Computed values

DFT-r2SCAN run on TaWCo3 (space group Cc) finished: mean Ta–neighbor distance (8 nearest neighbors) = 2.589 Å, mean W–neighbor distance (8 nearest neighbors) = 2.575 Å